Computed values

r2SCAN+SOC gives a (110) slab of monoclinic La$_4$Pd$_2$Sn$_5$ (C2/m) (thickness t = 12.9 Å) (remark: doubtful: it includes the strain energy of another functional's geometry) a surface energy of 1.10 J/m2.
MACE-MPA-0 (machine-learned potential) gives the (11-20) surface of RuCoCu2Al6 (P3m1) (6.1 Å film) a surface energy of 1.40 J/m2.
PET-MAD-S 1.6 (machine-learned potential) predicts that a (100) slab of tetragonal Fr$_2$SnI$_4$ (I4/mmm) (thickness t = 9.2 Å) has a surface energy of 0.15 J/m2.
HSE predicts that a (110) slab of tetragonal Mg$_4$ZrAg$_5$ (P4/mmm) (thickness t = 8.9 Å) (remark: doubtful: it includes the strain energy of another functional's geometry) has a surface energy of 1.04 J/m2.
r2SCAN+SOC gives a (100) slab of tetragonal Hg$_3$Zn$_2$Te$_5$ (I$\bar{4}$m2) (thickness t = 6.7 Å) (remark: doubtful: it includes the strain energy of another functional's geometry) a surface energy of 0.23 J/m2.
GGA-PBEsol predicts that a (110) slab of cubic PdAl (P2$_1$3) (thickness t = 10.3 Å) has a surface energy of 1.94 J/m2.
r²SCAN predicts that the (100) surface of RbSr2TaO5 (Immm) (8.0 Å film) has a surface energy of 0.85 J/m2.
GGA-PBEsol predicts that a (311) slab of cubic Pt$_3$Al (thickness t = 5.8 Å) (remark: doubtful: the cells may differ in a second way, such as a distortion that only some of them made, so their differences needn't come from the stated change) has a surface energy of 2.24 J/m2.